Crystal, Symmetry, Functional, Energy of formation [eV/atom]
tetragonal MoCoNi, "I4mm, No. 107", MACE-MPA-0 (machine-learned potential), 0.08